Simulation summary

compound  symmetry  case  functional  result  observed
Nb1 S2 Se2 W1  P3m1, #156  +2.4% biaxial strain in the (0001) plane  PBE+D3(BJ)  lattice parameter a 3.367 Å; lattice parameter c 12.26 Å; ρ$_{calc}$ 6.885 g/cm^3; ⟨d$_{NN}$⟩ 2.496 Å; distance from tungsten to the closest atom in its first coordination shell 2.444 Å; maximum first-shell W–neighbour separation r$_{max}$ 2.563 Å  -
Ge2 Ni1 Pt1  Pmn2$_1$, #31  -0.5% biaxial strain in the (001) plane  r2SCAN meta-GGA  lattice parameter a 3.600 Å; cell length b 5.484 Å; lattice parameter c 6.048 Å; ρ$_{calc}$ 11.10 g/cm^3; ⟨d$_{NN}$⟩ 2.422 Å; distance from germanium to the closest atom in its first coordination shell 2.408 Å  -
ZnGeN2  Ima2  -  DFT (PBEsol)  lattice parameter a 5.511 Å; cell length b 7.375 Å; lattice parameter c 5.260 Å; ρ$_{calc}$ 5.158 g/cm^3; ⟨d$_{NN}$⟩ 1.856 Å; minimum Zn–neighbor distance d$_{min}$ 1.922 Å  -
Chevrel phase Mo$_6$InS$_8$  -  -  DFT (PBEsol)  lattice parameter a 9.207 Å; lattice parameter c 10.98 Å; ρ$_{calc}$ 5.852 g/cm^3; ⟨d$_{NN}$⟩ 2.402 Å; distance from indium to the closest atom in its first coordination shell 2.580 Å; maximum first-shell In–neighbour separation r$_{max}$ 2.580 Å  a = 9.46, c = 10.68 Å (rhombohedral, hexagonal axes)